Computed values

single Cu adatom on Ru(0001) with Pb in a quarter of its top layer | PBEsol (remark: the added element's arrangement is assumed) | energy change for site exchange with a surface atom: -0.692 eV
single Mo adatom on Ta(110) with Co in a quarter of its top layer | PBEsol (remark: the adatom is metastable, as it's lower once it enters or rearranges the surface; the added element's arrangement is assumed) | energy change for site exchange with a surface atom: -0.465 eV
individual Ti atom on the (110) surface of Cu | r2SCAN+rVV10 (remark: the adatom is metastable, as it's lower once it enters or rearranges the surface) | energy change for site exchange with a surface atom: -0.234 eV
a single Al adatom on Mo(100) | PBEsol | energy change for site exchange with a surface atom: 0.024 eV
a single W adatom on one layer of pseudomorphic Pd on W(110) | r2SCAN+rVV10 (remark: the added element's arrangement is assumed) | energy change for site exchange with a surface atom: -2.650 eV